DFT results

transition-state theory on rev-vdW-DF2//r2SCAN+rVV10 run on clean Si(001)-2×1, with one Ge atom in the nearest like top site that isn't bonded to the site, reaction SiH4(g) → SiH3* + H* (dissociative adsorption) at the two atoms of one dimer (bare Si and bare Si), 2.36 nm² cell (remark: r2SCAN+rVV10 missed its lab check on barriers) finished: log10 of the reaction rate per free site in s⁻¹ from the gas at 1 Torr and 400 °C = 2.6, log10 of the reaction rate per free site in s⁻¹ from the gas at 1 Torr and 600 °C = 2.7, log10 of the reaction rate per free site in s⁻¹ from the gas at 1 Torr and 800 °C = 2.8, log10 of the reaction rate per free site in s⁻¹ from the gas at 1 Torr and 1000 °C = 2.9, base-10 logarithm of the rate constant (s⁻¹) at 400 °C, with the adsorbed state as the initial state = 9.7, base-10 logarithm of the rate constant (s⁻¹) at 600 °C, with the adsorbed state as the initial state = 10.2
transition-state theory on r2SCAN+rVV10 run on otherwise H-covered Si(001)-2×1, reaction SiH3CH3(g) → SiH2CH3* + H* (dissociative adsorption) at the two atoms of one dimer (bare Si and bare Si), 2.36 nm² cell (remark: this method missed its lab check on barriers) finished: log10 of the reaction rate per free site in s⁻¹ from the gas at 1 Torr and 400 °C = 2.9, log10 of the reaction rate per free site in s⁻¹ from the gas at 1 Torr and 600 °C = 2.6, log10 of the reaction rate per free site in s⁻¹ from the gas at 1 Torr and 800 °C = 2.5, log10 of the reaction rate per free site in s⁻¹ from the gas at 1 Torr and 1000 °C = 2.4, base-10 logarithm of the rate constant (s⁻¹) at 400 °C, with the adsorbed state as the initial state = 10.3, base-10 logarithm of the rate constant (s⁻¹) at 600 °C, with the adsorbed state as the initial state = 10.7
transition-state theory on HSE06-D3(BJ)//r2SCAN+rVV10 run on hydroxylated low-cristobalite SiO2(101) with 4.9 non-geminal silanols per nm², etch step (*O)3Si(OH) + HF(g) → (*O)3SiF + H2O(g) (HF replacing OH, with a neighbouring group of the surface as the proton's relay), 1.63 nm² cell (remark: r2SCAN+rVV10 missed its lab check on barriers) finished: log10 of the reaction rate per free site (s⁻¹) from the gas at 1 Torr and 250 °C = -11.4, log10 of the reaction rate per free site (s⁻¹) from the gas at 1 Torr and 600 °C = -6.3, base-10 logarithm of the forward rate constant in s⁻¹ at 25 °C, with the adsorbed state as the initial state = -21.0, base-10 logarithm of the forward rate constant in s⁻¹ at 250 °C, with the adsorbed state as the initial state = -7.0, base-10 logarithm of the forward rate constant in s⁻¹ at 600 °C, with the adsorbed state as the initial state = 0.4